MnRu4Pb3 (I4/mmm) was studied in DFT (PBEsol), where its net spin moment equals 0.00 μ_B/atom.

RaVSeO6 (P312) (at 6 GPa) was studied in DFT (PBEsol), where its calculated electronic band gap equals 0.00 eV.